{"formula": "Te", "sg": "C2", "case": "neutral lattice vacancy (site 2 of 2), -2% biaxial strain in the (112̄0) plane, 24-atom supercell", "xc": "PBE+D3(BJ)", "remark": "doubtful", "theoretical ε(lowest unoccupied) − ε(highest occupied) [eV]": 0.000}
{"formula": "Sb₄Te₅Se", "sg": "Pm", "case": "phosphorus-on-tellurium substitution (site 5 of 5), doped with 10% phosphorus", "xc": "PBE+D3(BJ)", "theoretical ε(lowest unoccupied) − ε(highest occupied) [eV]": 0.000}
{"formula": "SnGeSi8", "sg": "R3m", "xc": "DFT (LDA)", "theoretical ε(lowest unoccupied) − ε(highest occupied) [eV]": 0.000}
{"formula": "HgZnSTe", "sg": "Pmm2", "xc": "DFT (LDA)", "remark": "doubtful: the k-points may have missed a band edge, or a crossing of bands", "theoretical ε(lowest unoccupied) − ε(highest occupied) [eV]": 0.054}
{"formula": "LiH₂N", "sg": "C2", "case": "neutral vacancy on the hydrogen sublattice (site 2 of 2), supercell size: 32 atoms", "xc": "PBE0@PBE", "theoretical ε(lowest unoccupied) − ε(highest occupied) [eV]": 3.441, "net magnetic moment of the simulation cell (spin only) [μ_B]": 1, "largest on-site spin moment [μ_B]": 0.293}
{"formula": "GeSi₃", "sg": "P3m1", "case": "phosphorus-on-silicon substitution (site 6 of 9), doped with 11.1% phosphorus", "xc": "DFT-PBEsol", "theoretical ε(lowest unoccupied) − ε(highest occupied) [eV]": 0.000}
{"formula": "GeSb₂Se₂Te₂", "sg": "R3m", "case": "arsenic-on-selenium substitution (3-fold site), doped with 25% arsenic", "xc": "r2SCAN+rVV10", "theoretical ε(lowest unoccupied) − ε(highest occupied) [eV]": 0.000}
{"formula": "LaYNb2O8", "sg": "C2", "case": "P substituting for O (site 2 of 4), 12.5% P", "xc": "mBJ", "theoretical ε(lowest unoccupied) − ε(highest occupied) [eV]": 1.559}